We ran PBEsol+SOC on Fe6Ge2Si (space group P-62m, hexagonal) and found that its magnetic moment per atom is 1.32 μB per atom. We ran PBEsol+SOC on TiNiCo4 (space group F-43m) and found that its DOS near EF (about ±0.2 eV) is 1.541 states/eV per atom, its largest on-site spin moment is 1.391 Bohr magnetons and its largest single-atom μ_orb (magnitude) is 0.074 Bohr magnetons. We ran hybrid DFT (HSE06) on O6SiSn2Ti (space group R3, rhombohedral) (keeping the Sn2HfSiO6 lattice) and found that its theoretical band-gap energy is 2.35 eV. When TaCuGe2 (space group P4/nmm) is calculated with DFT (PBEsol) (remark: without LO-TO splitting), the highest optical phonon frequency at Γ is 244 cm^-1.